crystal & symmetry & system & method & remark & nitrogen–carbon distance for the 3 closest carbon neighbors [Å] & N–C bond-stretching stiffness for each of the 3 C atoms closest to N [eV/Å²] & d(N–C) for the 4th nearest C atom [Å] & bond-stretching force constant k between N and its 4th closest C atom [eV/Å²] \\
\hline
carbon (C) & Fd-3m & substitutional N impurity (NC), q = -1 & hybrid DFT (HSE06) & from a small supercell, whose images affect the defect strongly & 1.43 & 20.9 & 2.18 & 13.7 \\